First-principles data

## Zr8N5 (100) surface in P-4m2
the study of adsorption in BEEF-vdW (on RPBE's structures) results
σ_BEEF-vdW(ΔE_ads(O)): 0.41 eV

## rock-salt ScSb (100) surface in Fm-3m
the study of adsorption in BEEF-vdW (on RPBE's structures) results
σ_BEEF-vdW(ΔE_ads(O)): 0.32 eV

## Sc6Sb5Se in C2/m, (10-1) surface
the study of adsorption in BEEF-vdW (on RPBE's structures) results
σ_BEEF-vdW(ΔE_ads(O)): 0.34 eV

## TaSc3N4 (201) surface in Cmmm
the study of adsorption in BEEF-vdW (on RPBE's structures) results
σ_BEEF-vdW(ΔE_ads(O)): 0.42 eV

## Ir2Tc (001) surface in Cmcm
the study of adsorption in BEEF-vdW (on RPBE's structures) results
σ_BEEF-vdW(ΔE_ads(O)): 0.16 eV
σ(E_ads) of CO from the BEEF-vdW ensemble: 0.14 eV
σ_BEEF-vdW(ΔE_ads(O) − ΔE_ads(CO)): 0.21 eV

## Sr2NiSi in Cmcm, (100) surface, slab: large
the study of adsorption in BEEF-vdW (on RPBE's structures) results
σ_BEEF-vdW(ΔE_ads(O)): 0.43 eV

## NiFe7 (110) surface in Im-3m
the study of adsorption in BEEF-vdW (on RPBE's structures) results
σ_BEEF-vdW(ΔE_ads(O)): 0.20 eV

## NbMo in Cmmm, (010) surface
the study of adsorption in BEEF-vdW (on RPBE's structures) results
σ_BEEF-vdW(ΔE_ads(O)): 0.19 eV
σ_BEEF-vdW(ΔE_ads(N)): 0.19 eV
Bayesian error estimate (BEEF-vdW) for the difference in nitrogen and oxygen adsorption energies: 0.22 eV

## L12 LaPd3 in Pm-3m, (111) surface
the study of adsorption in BEEF-vdW (on RPBE's structures) results
σ_BEEF-vdW(ΔE_ads(O)): 0.23 eV
σ(E_ads) of OOH from the BEEF-vdW ensemble: 0.34 eV
σ_BEEF-vdW(ΔE_ads(O) − ΔE_ads(OOH)): 0.21 eV

## In4Pd17Se4 (110) surface in I4/m
the study of adsorption in BEEF-vdW (on RPBE's structures) results
σ_BEEF-vdW(ΔE_ads(O)): 0.20 eV
σ(E_ads) of OOH from the BEEF-vdW ensemble: 0.36 eV
σ_BEEF-vdW(ΔE_ads(O) − ΔE_ads(OOH)): 0.19 eV

## C40 TaSi2 (11-21) surface
the study of adsorption in BEEF-vdW (on RPBE's structures) results
σ_BEEF-vdW(ΔE_ads(O)): 0.37 eV

## MnP-type PtGe (011) surface
the study of adsorption in BEEF-vdW (on RPBE's structures) results
σ_BEEF-vdW(ΔE_ads(O)): 0.20 eV
σ(E_ads) of CO from the BEEF-vdW ensemble: 0.15 eV
σ_BEEF-vdW(ΔE_ads(O) − ΔE_ads(CO)): 0.27 eV

## BeTa4B3 (001) surface in Amm2, slab: large
the study of adsorption in BEEF-vdW (on RPBE's structures) results
σ_BEEF-vdW(ΔE_ads(O)): 0.18 eV

## Co2Sc3Si3 (010) surface in Cmcm
the study of adsorption in BEEF-vdW (on RPBE's structures) results
σ_BEEF-vdW(ΔE_ads(O)): 0.32 eV
σ_BEEF-vdW(ΔE_ads(N)): 0.34 eV
Bayesian error estimate (BEEF-vdW) for the difference in nitrogen and oxygen adsorption energies: 0.19 eV

## Fe5SiB2 in I4/mcm, (001) surface
the study of adsorption in BEEF-vdW (on RPBE's structures) results
σ_BEEF-vdW(ΔE_ads(O)): 0.26 eV

## Al4Fe3 (001) surface in I4/mmm
the study of adsorption in BEEF-vdW (on RPBE's structures) results
σ_BEEF-vdW(ΔE_ads(O)): 0.37 eV
σ_BEEF-vdW(ΔE_ads(N)): 0.33 eV
Bayesian error estimate (BEEF-vdW) for the difference in nitrogen and oxygen adsorption energies: 0.28 eV